HSE12s predicts that Cu_Si in zinc-blende SiGe (1/27 substitution) has a net spin moment of the cell of 3 μB and a largest spin moment on one atom of 0.327 μB. optB88-vdW predicts that Br_Se (site 1 of 4) in In₇GaSe₄S₄ (P1) (1/8 substitution) (remark: doubtful: the moment doesn't fit the electron count, so bands are partly filled on this k-mesh) has a net spin moment of the cell of 0.556 μB and a largest spin moment on one atom of 0.084 μB.